PBE gives NiFeB2 (space group I-4m2, No. 119) (ε_biax = +1.2% in the (100) plane) a cell volume per atom of 8 Å^3/atom.

PET-OMat-S (machine-learned potential) gives Nb3VP4 (space group Pmm2, No. 25) a cell volume per atom of 16 Å^3/atom.

r2SCAN predicts that NiIrSi4 (space group P4/mmm, No. 123) has a cell volume per atom of 14 Å^3/atom.

bond-order (force field) predicts that ZnCd2Te3 (space group P3m1, No. 156) (ε_biax = -3.6% in the (0001) plane) has a cell volume per atom of 30 Å^3/atom.